Simulation summary

| Crystal | Symmetry | System | Theory | Remark | Smallest-magnitude principal value of the ⁹¹Zr hyperfine tensor [MHz] | Intermediate-magnitude principal value of the ⁹¹Zr hyperfine tensor [MHz] | ⁹¹Zr principal hyperfine coupling constant of largest magnitude [MHz] |
|---|---|---|---|---|---|---|---|
| monoclinic ZrO2 | P21/c | Sc on Zr's site, charge 0, spin 1/2, about C1 symmetry, nucleus: Zr with 7 O at 2.05 to 2.26 Å, 2.26 Å from the atom with the most spin | HSE06 hybrid DFT | a lower, rearranged state exists; the isotropic part is numerically unsure by about 3 MHz; the isotropic part lacks core polarization | 7.58 | 8.27 | 9.48 |